Calculated properties

T-phase (P42/nmc) HfO2 (101) film with 6 layers of metal ions and vacuum on both sides, indexed on a 3.6 × 3.6 × 5.2 Å cell, bare, doped with 1 Zr for Hf per 45 Å² cell, dopants in the outermost cation layer by LDA on r2SCAN+rVV10 geometries (remark: not checked against measurements; the doped film is only metastable) -> solution energy (taking up monoclinic ZrO2 and giving off monoclinic HfO2) -0.168 eV per Zr, vacuum-level offset of the doped film minus that of the undoped film (dopant-side face relative to the opposite face) -0.03 eV